DFT results

According to SevenNet-l3i5 (machine-learned potential), Bi4AuFe (#10) has a bulk modulus of 64 GPa.

According to PET-MAD-S 1.6 (machine-learned potential), In2Al3AsSb4 (R3m) has a bulk modulus of 49 GPa.

At the DFT-PBEsol level, Hg2CdSTe2 (I-4m2) shows a bulk modulus of 46 GPa.

According to DFT (r2SCAN), TiGe3 (#63) has a bulk modulus of 104 GPa.

At the DFT-PBEsol level, FePdCu2 (I-4m2) shows a bulk modulus of 180 GPa.

At the PET-OMAD-S (machine-learned potential) level, ScCdMgN (#160) shows a bulk modulus of 68 GPa.

According to rVV10, C2H10N2OSe3W (P21/c) has a bulk modulus of 20 GPa.

According to PET-OMat-S (machine-learned potential), Mg7P3 (P63mc) has a bulk modulus of 47 GPa.

At the PET-OMAD-S (machine-learned potential) level, Al3Ga5AsSb7 (#25) shows a bulk modulus of 51 GPa.

According to DFT (r2SCAN), Ti3FeTe6 (R-3) has a bulk modulus of 57 GPa.

According to Stillinger-Weber (force field), 9R-zinc sulphide (#160) has a bulk modulus of 80 GPa. In the lab, ZnS (cubic, F-43m) shows a bulk modulus of 76.5 GPa (single crystal, 293 K, from single-crystal elastic constants).

At the PET-OMat-S (machine-learned potential) level, Al4Mg4Cr3 (#8) shows a bulk modulus of 65 GPa.

At the MACE-MPA-0 (machine-learned potential) level, WMnFeGa (F-43m) shows a bulk modulus of 213 GPa.

At the HISS level, VCsCl6 (#166) shows a bulk modulus of 7 GPa.

According to SevenNet-0 (machine-learned potential), Gd3Se2F4 (#139) has a bulk modulus of 60 GPa.

At the WC level, antiperovskite SnSr3O (#221) shows a bulk modulus of 50 GPa.

At the DFT-PBEsol level, Co3NbV2 (#123) shows a bulk modulus of 225 GPa.

At the PET-OMAD-S+D3(BJ) (machine-learned potential) level, BiZnK (#129) shows a bulk modulus of 29 GPa.

At the PET-OMat-S (machine-learned potential) level, B3P2As (#25) shows a bulk modulus of 141 GPa.

At the DFT-PBEsol level, AlGaNi2Mn2Ti2 (#115) shows a bulk modulus of 191 GPa.

According to PET-OMat-S+D3(BJ) (machine-learned potential), Zn3Cd4S6Se (#160) has a bulk modulus of 62 GPa.

According to MACE-MPA-0 (machine-learned potential), AgCu5 (P-3m1) has a bulk modulus of 121 GPa.

According to hybrid DFT (HSE06), Re4YBaP4 (#123) (under 3 GPa pressure) has a bulk modulus of 134 GPa.

At the PET-OMAD-S (machine-learned potential) level, Cd3Ag2Au4 (#12) shows a bulk modulus of 110 GPa.

At the PET-OMat-S (machine-learned potential) level, NbLi3S3Se (#160) shows a bulk modulus of 11 GPa.

According to MACE-MPA-0 (machine-learned potential), CuRuCa2O6 (#146) has a bulk modulus of 103 GPa.

According to DFT-PBEsol, Au5Mn (#65) has a bulk modulus of 163 GPa.

According to DFT-PBEsol, LuC2 (C2/c) has a bulk modulus of 114 GPa.

According to DFT-PBEsol, PbRbAs (#186) has a bulk modulus of 23 GPa.

At the DFT-PBEsol level, Ti4CrMoNi2 (P4/mmm) shows a bulk modulus of 177 GPa.

At the PET-OMat-S (machine-learned potential) level, Na2CsAsSe4 (#121) (same cell size and shape as CsNa2SbSe4) shows a bulk modulus of 13 GPa.

According to hybrid DFT (HSE06), Mo3Cr (#225) (under 5 GPa pressure) has a bulk modulus of 301 GPa.